First-principles data

compound	case	functional	remark	per-molecule reaction energy ΔE_r (from the uncoated surface and gaseous reactant, ΔE_r < 0 favorable) [eV]	reaction energy per unit area relative to the uncoated surface and gas-phase molecules (negative = favorable) [eV/nm²]	surface work function prior to functionalisation [eV]
bare RuAl(110)	ordered monolayer of the sulfonic acid C8H18O3S (R-SO3H → RSO3* + ½ H2, R = octyl), 3.19 molecules per nm², 2 per cell	rev-vdW-DF2	not checked against measurements; r2SCAN+rVV10's magnetism here may be an artefact	-2.14	-6.8	4.95